{"compound": "polar orthorhombic ZrO₂", "system": "interstitial Cl atom (Clᵢ)", "method": "HSE06 hybrid DFT", "remark": "the guest may have taken a host atom's site", "minimum Cl–Zr interatomic distance in charge state +1 [angstrom]": 2.40, "minimum Cl–Zr interatomic distance in charge state -1 [angstrom]": 2.39, "minimum Cl–Zr interatomic distance in charge state -2 [angstrom]": 2.41}